| Compound | Symmetry | Case | Functional | Remark | Result |
|---|---|---|---|---|---|
| atomic F adsorbed on bare rutile GeO2(110) | - | coverage 0.93 per nm² | r2SCAN+rVV10 | not checked against measurements; a self-trapped state could be lower; the gap nearly closes, so it's sensitive to the cell and method; depends on the slab's thickness | electronic adsorption energy ΔE_ads, exothermic negative -2.41 eV; adsorption energy relative to ½ F2 -1.54 eV |
| CF3COOH on Si(111) whose top Si atoms each carry one H | - | coverage 0.87 per nm², reacted: C2H2O2F3 (with H from the surface, on Si) | HSE06-D3//r2SCAN+rVV10 | not checked against measurements; other products may be lower | ΔE_ads, reactive, from the gas phase (exothermic < 0) -1.44 eV |
| polar orthorhombic (Pca21) HfO2 with Ca on 9.38% of the cation sites and compensating vacancies on 4.69% of the O sites | - | zero external stress, random alloy modelled by one Hf29Ca3O61 SQS | r²SCAN | not checked against measurements; the polar phase is strongly distorted; a more distorted form of the stress-free polar phase is lower | a-axis length 5.214 angstrom; b-axis lattice parameter 5.071 angstrom; unit-cell dimension along the c axis 5.113 angstrom |
| B2 HfOs | - | at the r2SCAN equilibrium geometry | LAK + Boltzmann transport with a constant mean free path | the same calculation in r2SCAN missed its lab check | ordinary low-field Hall coefficient R_H at 295 K (negative for electrons) 8.18 ×10⁻¹⁰ m³/C |
| (0001)-oriented α-Al2O3 with a hydroxylated surface, 15.3 bridge-bonded OH per nm² | - | reaction O-AlMe(OiPr)* + O3 → O-Al(OiPr)(OOOMe)* (oxidant's insertion; following O-H* + AlMe2(OiPr) → O-AlMe(OiPr)* + CH4; the grafted Al is bonded to one O and one OH of the surface), lateral cell area of 1.37 nm² | r2SCAN+rVV10 | the saddle covers only a later part of the step; the saddle may be that of another motion | q_Bader of the reacting Al atom at the TS 2.59 e; q_Bader of the reacting C atom at the TS -0.11 e |
| Ba2Nb5O9 | P4/mmm | at the r2SCAN equilibrium geometry | LAK + Boltzmann transport with a constant mean free path | the same calculation in r2SCAN missed its lab check; so anisotropic that a polycrystal's value can lie far from the mean | ordinary R_H (B ∥ a, B → 0, 295 K) -3.06 ×10⁻¹⁰ m³/C; ordinary part of the weak-field Hall coefficient at 295 K for H//c (R_H < 0 if electron-like) -4.30 ×10⁻¹⁰ m³/C; low-field ordinary Hall constant at 295 K, averaged over field directions (positive if hole-like) -3.48 ×10⁻¹⁰ m³/C |
| amorphous InGaZnO4 (cooled at 3 K/ps) | - | O atom (bonded to 2 In, 1 Ga and 1 Zn at 1.95 to 2.15 Å), defect-free, quenched sample 4 | r²SCAN | such values missed their lab check; a learned potential made the glass | electric quadrupole coupling constant C_Q of the O-17 nucleus 2.19 MHz; quadrupolar asymmetry parameter η_Q 0.40 |
| cerium-doped HfO2, monoclinic P21/c polymorph, 12.5% cation-site doping | - | 0% biaxial strain relative to the polar phase's (111) plane, lowest-energy orientation for this phase, one Hf28Ce4O64 SQS cell | r2SCAN+rVV10 | the monoclinic phase is strongly distorted | Q_Bader(Ce), mean 2.42 e; Q_Bader(Hf), mean 2.73 e; Q_Bader(O), mean -1.35 e |
| gas-phase dissociation Ta(NtBu)F3 → TaF3 + NtBu | - | - | ωB97M-V//ωB97X-D3(BJ) | not checked against measurements | energy required to break the bond at T = 0 K 5.71 eV |
| gas-phase dissociative ionization e⁻ + SnMe3(vinyl) → SnMe2(vinyl)⁺ + CH3 + 2 e⁻ | - | - | PBE0-D3(BJ)//ωB97X-D3(BJ) | not checked against measurements | thermodynamic energy threshold E_thr at 0 K 9.11 eV |
| polar orthorhombic Hf0.5Zr0.5O2 with Si substituting for 6.25% of the cations | - | (001) layer strained biaxially by -3%, random alloy modelled by a single Hf15Zr15Si2O64 SQS, no domain walls, long axis as 1 and polarization direction as 3, fluorite taken as the nonpolar reference | r²SCAN | not checked against measurements | elastic constant C11 438 GPa; elastic constant C22 372 GPa; elastic constant C33 362 GPa; elastic constant C23 152 GPa; elastic constant C13 129 GPa; elastic constant C12 194 GPa |
| gaseous tris(dimethylamino)(methyl)silane (SiMe(NMe2)3) | - | N atom (bonded to 2 C and Si; one of 3 alike), isolated, in vacuum | r2SCAN+rVV10 | - | bond distance R(N–C) 1.45 angstrom; bond distance R(N–Si) 1.72 angstrom |
| germanium (space group Fd-3m) substitutionally doped with boron to 3.4×10²⁰ atoms/cm³ (0.781 atomic percent) | - | periodic charge-neutral doping, pristine r2SCAN lattice constants, SOC not included, using the L-valley conduction band edge | LAK on r2SCAN geometries | not checked against measurements | ε_v − ε_F 0.206 eV; Fermi level position below the conduction band minimum 0.942 eV |
| gas-phase reaction PMe2(NHMe) → PMe2 + NHMe | - | - | a collision-limit estimate on ωB97M-V//PBE0-D3(BJ) | not checked against measurements | log10 of the upper-bound first-order rate constant (s⁻¹) in the high-pressure limit at 200 °C -16.0; log10 of the upper-bound first-order rate constant (s⁻¹) in the high-pressure limit at 300 °C -9.9; log10 of the upper-bound first-order rate constant (s⁻¹) in the high-pressure limit at 400 °C -5.6 |
| the gas-phase reaction Ti(NHtBu)4 → Ti(NH2)(NHtBu)3 + Me2C=CH2 | - | - | ωB97M-V//PBE0-D3(BJ) | not checked against measurements | ΔrH(298 K) 67.5 kJ/mol; ΔG_r at 298 K and 1 bar 6 kJ/mol; ΔG_r at 500 K and 1 bar -39 kJ/mol; ΔG_r at 700 K and 1 bar -85 kJ/mol |
| O impurity in the coherent twin boundary (Σ3 [1-10](111) symmetric tilt) of FCC Al | - | interstitial dopant, areal concentration 2.89×10¹⁸ m⁻² | LAK + Landauer transport | the same calculation in r2SCAN missed its lab check on pure metals' clean boundaries; the solute hardly binds there; the solute's site lies off the boundary plane; may not be converged | RA_doped − RA_clean 0.16 fΩ m²; AR 0.294 fΩ m²; mean electron reflection probability 28.8 %; area-normalised Landauer conductance, G/A 0.9780 ×10¹⁵ S/m² |
| intermediate in the aqueous cleavage of the Si-H bond of Si(SiH3)3-H (a cluster model of silicon) by water (helped by ethylenediamine) | - | 3 further explicit waters, etchant at 1 mol/L, associative path; at this point: adduct | ωB97M-V/SMD//B3LYP-D4 | - | Wiberg bond index of the Si–H bond to the leaving group 0.88; IAO net charge q(Si) of the central atom 0.41 e; IAO partial charge of the leaving hydrogen atom -0.16 e; Wiberg bond order (WBO) of the new silicon–oxygen bond 0.40 |
| W(CO)6 adsorbed on chlorinated m-HfO2(-111) (2.3 nm⁻² terminal Cl, 6.9 nm⁻² bridging Cl) | - | associative (non-dissociative) adsorption at 0.76 nm⁻² | r2SCAN+rVV10 | - | deformation energy of the substrate 0.00 eV; distortion energy of the adsorbate, E_dist,ads 0.01 eV; adsorbate-slab interaction energy, excluding deformation energies -0.50 eV; nonlocal correlation contribution to the adsorption energy (dispersion) -0.37 eV |
| α-cristobalite SiO2(101) with 4.9 single silanols per nm² | - | reaction O-H* + SiMeCl3 → O-SiMeCl2* + HCl (first ligand exchange), 1.63 nm² cell | r2SCAN+rVV10 | - | theoretical thin-slab E_g including surface states prior to reaction 6.71 eV; theoretical HOMO–LUMO gap of the thin slab after reaction (including surface states, any gaseous by-product removed) 6.70 eV |
| an interstitial N2 molecule in amorphous Ga-Zn oxide (Ga:Zn = 1:5) | - | at a site beside a void where it rests at charge 0 as an N2 molecule, with N bonded to no metal, and N bonded to Zn at 2.37 Å, Fermi level at the conduction band minimum, against N2 gas | r²SCAN | a learned potential made the glass; not checked against measurements; without dispersion; one site in one model | E_f (q = 0) 1.27 eV |
| CH4 adsorbed on bare bixbyite Y2O3(111) | - | coverage 0.52 per nm², intact | r2SCAN+rVV10 | - | electronic adsorption energy ΔE_ads, exothermic negative -0.34 eV |
| beta-Si3N4 | P63/m | Ge on Si's site, charge -2, Ge relaxed off the site, like an interstitial beside a vacancy, no free-carrier scattering, 1e20 defects/cm³, averaged over directions | HSE06 (partly with r2SCAN force constants) + T-matrix and Boltzmann transport | the same calculation in r2SCAN missed its lab check on dopants that give free carriers; the defect's scattering is probably a little low; may not be converged in the phonon mesh; this method makes the pure crystal's conductivity far too high | k_L (T = 300 K, boundary scattering length 20 nm) 16.4 W/m-K; k_L (T = 300 K, boundary scattering length 100 nm) 29.4 W/m-K; k_L (T = 300 K, boundary scattering length 1000 nm) 48.7 W/m-K |
| Mg,Ta-codoped polar orthorhombic HfO2 (Pca2₁) with 6.25% Mg and 12.5% Ta on the cation sites | - | zero external stress, random alloy modelled by one Hf26Ta4Mg2O64 SQS | LDA | not checked against measurements | average high-frequency dielectric constant ε_∞ 5.22 |
| combined attack of HF(aq) and H3O⁺(aq) that cleaves the Si–N bond in silicon nitride modeled as the cluster Si(NH2)(OH)2-N(SiH3)2 | - | extra explicit H2O: 3, etchant: 1 mol/L, preassociated, mechanism: associative | PBE0-D3(BJ)/SMD//B3LYP-D4 | this method missed its lab check; probably overstates the barrier, as another protonated group would leave first; ωB97M-V's Si-N barriers are far below those from measured etch rates | Gibbs free energy barrier at 25 °C (largest rise from the reactants or any preceding minimum) 23.6 kJ/mol; log10(k_Eyring/s⁻¹) per bond at 25 °C with 1 mol/L pre-associated etchant 8.7 |
| amorphous multicomponent oxide with In, Ga and Zn cations in a mole ratio of 1:2:1 | - | In atom (bonded to 6 O; 3.59 Å from the defect) at interstitial H (charge -1; as H on metal; nearest metals Zn at 1.7 Å, Ga at 1.9 Å, Zn at 2.6 Å, Ga at 2.9 Å and In at 3.0 Å) | HSE06 on r2SCAN geometries | such values missed their lab check, which had only other elements; a learned potential made the glass; usually not the lowest form at this charge; includes a lasting rearrangement of the glass; the sign means little, as η is near 1 | ¹¹⁵In NMR quadrupolar coupling parameter C_Q -117 MHz |
| InP (F-43m) with C on 3.7% of the P sites (7.3×10²⁰ cm⁻³) | - | periodic array of neutral dopants, at the undoped r2SCAN+rVV10 lattice, no spin-orbit coupling | TASK on r2SCAN geometries | not checked against measurements | folding-corrected band slope dE/dk at the Fermi surface relative to the undoped band's 0.97; unfolded-band spectral weight at k_F 98 %; C band character at E_F 3.5 %; projected weight of the undoped band on the atom to be replaced, at the Fermi surface 2.8 % |
| (2×2)-O_hcp/Ru(0001) at θ_O = 0.25 | - | Cl atom (bonded to Ta, and to Ru of the surface; one of 2 alike) of intact adsorbed TaCl5, surface coverage 0.99 nm⁻² | r2SCAN+rVV10 | - | bond distance R(Cl–Ta) 2.44 angstrom; Cl–Ru bond length to the surface 2.50 angstrom; vertical position with respect to the top non-H surface atom prior to adsorption 1.3 angstrom |
| the (210) surface of rock salt (Fm-3m) MgO | - | with water at a chemical potential of -1.5 eV from a free molecule's energy at 0 K, lowest termination found | r2SCAN+rVV10 | this method missed its lab check | surface energy 1.56 J/m² |
| amorphous Ga-Zn oxide (Ga:Zn = 2:1) | - | O atom (of those within 4 Å) whose 1s level changes most at an O vacancy (charge 0) | LAK on r2SCAN geometries | such values missed their lab check; a learned potential made the glass; some sites include a lasting rearrangement of the glass | ¹⁷O C_Q magnitude (mean of 6 sites) 4.62 MHz; smallest absolute ¹⁷O NQCC (C_Q) of 6 oxygen sites 3.54 MHz; greatest magnitude of C_Q = e²qQ/h for ¹⁷O among 6 sites 5.65 MHz; ¹⁷O C_Q magnitude std. dev. (1σ, 6 sites) 0.68 MHz |
| nitrogen incorporated interstitially at the coincidence phase boundary between (110)-oriented tetragonal WSi2 and Si-terminated, (111)-oriented cubic (3C) SiC | - | one solute atom per 0.71 nm², with SiC strained -1.7% and -2.5% to fit a 4:9 surface-cell match at 0.2° rotation | RPBE | the same calculation in r2SCAN missed its lab check; an idealized interface, with no sites tried inside the SiC; includes a transfer of charge that parted faces wouldn't have | change in Griffith work of interfacial separation per solute atom (Rice-Wang, negative if embrittling), solute on the SiC fracture surface -0.90 eV |
| pristine CoSi2(111) terminated by a complete Si–Co–Si triple layer | - | Al atom (in C3H10AlN; bonded to H and N, and to Co and Si of the surface) of reacted AlH3(NMe3) (split into C3H11AlN (on Co and Si) and H (on Co)), surface coverage 0.91 nm⁻² | r2SCAN ΔSCF on r2SCAN+rVV10 geometries | its lab check passed, but had no case like this; its calibration, in a metal, may not carry over; other products may be lower | BE(Al 2p3/2) relative to the Fermi edge with single-line experimental calibration 73.29 eV |
| gas-phase dissociative ionization e⁻ + AlMe2(OCH2CF3) → AlMe2⁺ + OCH2CF3 + 2 e⁻ | - | - | ωB97M-V//ωB97X-D3(BJ) | not checked against measurements | thermodynamic energy threshold E_thr at 0 K 11.25 eV |